DFT results

When the hydrogen vacancy in C8H12Br2O4 in #14 (reduced coordinates (0.31, 0.06, 0.48), position 4e) is calculated with r2SCAN+rVV10 with HSE06 band edges, the zero phonon line (hole capture at charge -1) is 3.04 eV, the relaxation energy (hole capture at charge -1) is 0.80 eV, the mean phonon energy (hole capture at charge -1) is 45 meV, the classical barrier to nonradiative capture (hole capture at charge -1) is 1.57 eV, the emission peak if radiative (hole capture at charge -1) is 2.24 eV and the emission width at 300 K (hole capture at charge -1) is 0.53 eV.

When a sodium-on-gallium substitution in β-Ga2O3 (crystallographic site 4i, (x, y, z) = (0.34, 0, 0.19)) is calculated with r2SCAN with HSE06 band edges (remark: further charges may be stable), the zero phonon line (electron capture at charge -1) is 2.27 eV, the relaxation energy (electron capture at charge -1) is 1.08 eV, the mean phonon energy (electron capture at charge -1) is 55 meV, the lower bound on the Huang Rhys factor (electron capture at charge -1) is 19.6, the classical barrier to nonradiative capture (electron capture at charge -1) is 0.33 eV and the emission peak if radiative (electron capture at charge -1) is 1.19 eV.

We ran r2SCAN with HSE06 band edges on the germanium vacancy in Be2Ge2AsP3 in #5 (under the most favorable growth conditions for the defect) (remark: further charges may be stable) and found that its formation energy with Fermi level in mid gap is 1.90 eV.

When the (001) surface of Ag5BiO4 in P21/c (ending in Ag over O) is calculated with DFT-r2SCAN, the tensile surface stress averaged over directions is -0.3 N/m.

We ran r2SCAN+rVV10 with HSE06 band edges on tellurium on the antimony site in LaSb3Te6 in #11 (reduced coordinates (0.95, 0.25, 0.69), position 2e) and found that its zero phonon line (hole capture at charge 0) is 0.46 eV, its relaxation energy (hole capture at charge 0) is 0.20 eV, its mean phonon energy (hole capture at charge 0) is 10 meV, its lower bound on the Huang Rhys factor (hole capture at charge 0) is 20.9, its classical barrier to nonradiative capture (hole capture at charge 0) is 0.08 eV and its emission peak if radiative (hole capture at charge 0) is 0.26 eV.

We ran DFT-HSE06 on titanium on the strontium site in antiferrodistortive TiSrO3 (remark: further charges may be stable; By its imaginary polar vibration the perfect crystal would distort at 0 K, and these numbers are for the undistorted form) and found that its transition level above valence band (+2/+1) is 2.67 eV and its transition level below conduction band (+2/+1) is 0.72 eV.

We ran DFT-r2SCAN on the (100) surface of PbAlO(BO3) in Pnma (ending in O (out of 3 O) over B, 2 O (out of 3 O) and O) and found that its filled surface states above valence top is 0.53 eV and its tensile surface stress averaged over directions is -1.1 N/m.

We ran DFT-HSE06 on the (100) facet of strontium vanadium oxide SrV3O7 in #62 (terminated by 2 O over O, from the bulk band edges) and found that its electron affinity is 2.50 eV.

We ran r2SCAN+rVV10 on the (110) surface of InTeCl in P21/c (ending in Cl over TeCl) and found that its outer atoms move out from slab middle (Cl) is 0.13 Å.

We ran r2SCAN+rVV10 with HSE06 band edges on the tin self-interstitial in SnPO3F in #14 and found that its transition level above valence band (-1/-2) is 3.53 eV and its transition level below conduction band (-1/-2) is 0.92 eV.

We ran r2SCAN+rVV10 with HSE06 band edges on P on In's site in In4As3P in P-43m (in the growth that favours it most) (remark: further charges may be stable) and found that its formation energy with Fermi level at valence band top (charge +2) is 0.68 eV and its formation energy with Fermi level at valence band top (charge +1) is 1.24 eV.

We ran DFT-HSE06 on a complex of a magnesium-on-boron substitution and a magnesium-on-boron substitution in BN in #216 and found that its net spin moment (charge 0) is 2 μB, its net spin moment (charge -1) is 1 μB and its net spin moment (charge -2) is 0 μB.

When interstitial potassium (K_i) diffusion in cadmium telluride CdTe in #216 (zinc-blende, charge state +1) is calculated with DFT-r2SCAN, the migration barrier (in all three dimensions) is 0.97 eV.

We ran r2SCAN+rVV10 with HSE06 band edges on an indium-on-cadmium substitution in magnesium cadmium tin arsenide MgCdSn2As4 in #82 (under the most favorable growth conditions for the defect) (remark: further charges may be stable) and found that its formation energy with Fermi level at valence band top (charge +1) is -0.57 eV and its formation energy with Fermi level at valence band top (charge 0) is 0.26 eV.

We ran DFT-HSE06 on a complex of an interstitial hydrogen atom and a lanthanum-on-hafnium substitution in baddeleyite-type HfO2 and found that its metastable transition level above valence band (0/-1) is 5.57 eV, its metastable transition level below conduction band (0/-1) is 0.12 eV, its metastable transition level above valence band (-1/-2) is 2.80 eV and its metastable transition level below conduction band (-1/-2) is 2.89 eV.

When the (010) facet of orthorhombic ScLaO3 in #62 (terminated by a half-occupied layer of LaO over O, from the bulk band edges) is calculated with DFT-HSE06, the ionization energy is 5.22 eV.